r²SCAN+rVV10 predicts that C3H9Br2N (P21/c) has a minimum hydrogen–nitrogen bond distance d_min of 1.04 Å, a minimum carbon–hydrogen bond distance d_min of 1.09 Å, a minimum carbon–bromine bond distance d_min of 1.97 Å and a minimum hydrogen–bromine bond distance d_min of 2.22 Å.
r²SCAN+rVV10 predicts that Ba2AuPaS5 (No. 36) has a minimum gold–sulfur bond distance d_min of 2.41 Å, a minimum protactinium–sulfur bond distance d_min of 2.57 Å and a minimum barium–sulfur bond distance d_min of 3.02 Å.
r²SCAN+rVV10 gives AgBi2SbS6 (No. 146) a minimum silver–sulfur bond distance d_min of 2.45 Å, a minimum antimony–sulfur bond distance d_min of 2.50 Å and a minimum bismuth–sulfur bond distance d_min of 2.75 Å.
DFT (r2SCAN) gives SrAg2Ta2O7 (No. 71) a minimum tantalum–oxygen bond distance d_min of 1.90 Å, a minimum silver–oxygen bond distance d_min of 2.35 Å and a minimum strontium–oxygen bond distance d_min of 2.72 Å.
DFT (r2SCAN) predicts that Ti3NiPd3As4 (No. 6) has a minimum nickel–arsenic bond distance d_min of 2.36 Å, a minimum palladium–arsenic bond distance d_min of 2.42 Å and a minimum titanium–arsenic bond distance d_min of 2.54 Å.
DFT (r2SCAN) gives Y5Au4Zn (No. 123) a minimum yttrium–gold bond distance d_min of 3.08 Å and a minimum yttrium–zinc bond distance d_min of 3.09 Å.
r²SCAN+U+rVV10 predicts that Fe2TiCl8 (No. 12) has a minimum iron–chlorine bond distance d_min of 2.18 Å and a minimum titanium–chlorine bond distance d_min of 2.35 Å.
DFT (r2SCAN) gives YNi2In (No. 51) a closest Ni–Ni contact distance of 2.48 Å, a minimum nickel–indium bond distance d_min of 2.61 Å and a minimum yttrium–nickel bond distance d_min of 2.65 Å.
r²SCAN+rVV10 predicts that CaSO4·2H2O (C2/c) has a minimum hydrogen–oxygen bond distance d_min of 0.97 Å, a minimum sulfur–oxygen bond distance d_min of 1.48 Å and a minimum calcium–oxygen bond distance d_min of 2.34 Å.
DFT (r2SCAN) gives AgInO(SO4) (No. 15) a minimum sulfur–oxygen bond distance d_min of 1.48 Å, a minimum indium–oxygen bond distance d_min of 1.98 Å and a minimum silver–oxygen bond distance d_min of 2.19 Å.
r²SCAN+rVV10 gives AgGe2AsSe6 (No. 15) a minimum germanium–selenium bond distance d_min of 2.36 Å, a minimum arsenic–selenium bond distance d_min of 2.44 Å and a minimum silver–selenium bond distance d_min of 2.54 Å.
DFT (r2SCAN) predicts that Ce3Hf2ZrP6 (C2/m) has a minimum hafnium–phosphorus bond distance d_min of 2.66 Å, a minimum zirconium–phosphorus bond distance d_min of 2.69 Å and a minimum cerium–phosphorus bond distance d_min of 2.87 Å.